| Formula | Space group | Theory | Remark | Result |
|---|---|---|---|---|
| cubic SiGa | Pm$\bar{3}$m | DFT-PBE | - | ⟨v$_{F}$⟩ 14.64 10⁵ m/s |
| Bi2RuLaO6 | R3 | MACE-MPA-0 (machine-learned potential) | - | mean atomic volume 15 Å^3/atom |
| TiZrGeSi3 | C222 | DFT-PBE | doubtful: it includes the strain energy of another functional's geometry | formation energy from the elements -0.5 eV atom⁻¹ |
| cubic ordered GaSb$_{0.75}$P$_{0.25}$ | P$\bar{4}$3m | PET-OMAD-S (machine-learned potential) | - | empirical-model Hv 4.531 GPa; isotropic aggregate V$_{P}$ 4.196 km s⁻¹; S-wave velocity of the polycrystalline material 2.367 km s⁻¹; θ$_{D}$ from elastic constants 264.0 K |